Simulation summary

According to r2SCAN meta-GGA, (111) cleavage through a layer of interstitial N in cubic Ir (iridium) (space group Fm3̄m, #225) (N coverage 3.91 atoms nm⁻² or 1 per 4 primitive 1×1 cells, no net cell charge, cleavage through a 2.22 Å interlayer gap, N on the relaxed free surface after separation) has a Bader charge of N of -0.75 e, a shortest N-Ir distance of 1.957 Å and a height of N above the outermost host atom of 1.12 Å. At the r2SCAN ΔSCF on r2SCAN+rVV10 geometries level, a Cl atom (bonded to Sn; Cl-Sn 2.33 Å; one of 3 alike) of intact adsorbed SnCl4 on α-cristobalite SiO2(101) with 2.4 OSiMe3 and 2.4 OH per nm² (coverage 0.61 per nm²) (remark: not checked against measurements; one of several forms of this termination) shows a core-level Cl 2p3/2 binding-energy shift (relative to Cl bonded to Sn in gaseous SnCl4) of -1.83 eV, an initial-state part of the Cl 2p3/2 shift (relative to Cl bonded to Sn in gaseous SnCl4) of -0.87 eV and a final-state (screening) part of the Cl 2p3/2 shift (relative to Cl bonded to Sn in gaseous SnCl4) of -0.96 eV. At the RPBE on r2SCAN geometries level, vacancy-mediated migration of Be in hexagonal NbSi₂ (niobium disilicide) (space group P6₂22, #180) (Si-site species + V_Si pair, chemical-potential range cut off by elemental precipitation or spontaneous vacancies, stability against other compounds not imposed) (remark: the same calculation in r2SCAN missed its lab check; diffusion in real samples may be far faster) shows an activation energy of diffusion with equilibrium vacancies (Nb-rich) of 2.41 eV and an activation energy of diffusion with equilibrium vacancies (Si-rich) of 3.20 eV. At the harmonic transition-state theory on optB88-vdW//rev-vdW-DF2 level, the elementary step CH₃OH* → CH₂OH* + H* on PF₃-covered Mo(110) with 3.6 preadsorbed PF₃ per nm² (1.12 nm² of surface per periodic cell) (remark: the same calculation in rev-vdW-DF2 missed its lab check on clean surfaces' barriers; any barrier to entering the layer is left out) shows a log10 of the reaction probability per collision from the gas (300 °C, if the layer doesn't block it) of -0.4. At the RPBE//rev-vdW-DF2 level, the Al(N(CH₃)₂)3F* → Al(N(CH₃)₂)2F* + N(CH₃)₂* step on Al-terminated ZrAl₃(110) in the D0₂₃ (tI16) structure shows an activation barrier from the adsorbed reactant of 0.31 eV. At the LDA on rescaled PBEsol geometries level, the B step (close-packed, with a triangular microfacet) on the (111) surface of Co (space group Fm-3m) (unreconstructed, one layer high, from the vicinal (553) surface with terraces 9.2 Å wide) (remark: such dipoles came out smaller than the few measured ones) shows a step dipole moment per period (positive if it lowers the work function) of 0.194 D. According to r2SCAN-D4//rev-vdW-DF2, solid Cd(C6H10NS2)2(py) (C6H10NS2 has SMILES S=C([S-])N1CCCCC1) (P21/c molecular crystal with 4 formula units in the primitive unit cell) (remark: the same calculation in rev-vdW-DF2 missed its lab check on differences between like compounds) has a static sublimation energy (no vibrations) of 187.5 kJ/mol, a sublimation enthalpy at 298 K (estimated as the static energy minus 2RT) of 182.5 kJ/mol and a D4 dispersion part of the static sublimation energy of 111.5 kJ/mol. According to HSE06 hybrid DFT, a Mg–H defect pair (Mg_Ti–Hᵢ) in anatase titanium dioxide (space group I4₁/amd, #141) (charge 0, spin 1/2, about Cs symmetry, nucleus: H with 1 O at 0.97 Å, part of the defect, 4.58 Å from the atom with the most spin) (remark: this charge is never the stable one) has an isotropic ¹H hyperfine coupling a of 0.00 MHz, an axial ¹H hyperfine coupling b (A∥ = a + 2b) of 0.72 MHz and a net spin on the atom (in its Voronoi cell) of 0.000 electrons. According to r2SCAN meta-GGA, an O atom (bonded to 3 Ga; 3.15 Å from the defect) at interstitial H (charge +1; as a hydroxyl; nearest metals Ga at 2.5 Å, Ga at 2.5 Å, Ga at 2.7 Å, Ga at 2.9 Å and Ga at 3.1 Å) in Ga₂O₃ with an amorphous structure (remark: not checked against measurements; a learned potential made the glass; without the cell's charged background, about 0.2 eV higher per unit of positive charge; with the core hole its sign may differ) has an initial-state O 1s binding-energy shift (relative to its element's mean in the defect-free film) of -0.25 eV and an initial-state O 1s binding-energy shift (relative to the same atom without the defect) of 0.06 eV. At the RPBE on rescaled r2SCAN geometries level, a single Br atom inserted into amorphous W₂N (in one cell, at the most stable site, with nearby atoms W 2.47, W 2.57, W 2.72, N 2.81, W 3.11 Å away, without zero-point energy) (remark: not checked against measurements; the glass itself settled at a site, which makes this unsure; a most stable site has a host atom moved to another place, and a lower one may have been missed; a learned potential made the glass) shows a solution energy at the most stable site (per atom, from Br2 gas) of 1.19 eV. According to PBEsol on r2SCAN geometries, vacancy-mediated migration of Fe in hexagonal NbN (niobium nitride) (space group P6̄m2, #187) (on the Nb sublattice, in a pair with one Nb vacancy) (remark: not checked against measurements) has a solute-vacancy binding energy (positive if they attract) of 0.08 eV. According to PBEsol ΔSCF on r2SCAN geometries, a Ge–vacancy defect pair (GeLa–VO) in A-lanthanum oxide (charge -1, on the O site with 4 La at 2.37 to 2.45 Å, atom: O with 1 Ge at 2.08 Å and 5 La at 2.60 to 2.92 Å, 2.1 Å from the defect) (remark: such values missed their lab check) has a core-level O 1s binding-energy shift (relative to the same site in the perfect crystal) of 0.47 eV and a core-level O 1s binding-energy shift (relative to the mean over O's sites in the perfect crystal) of 0.21 eV.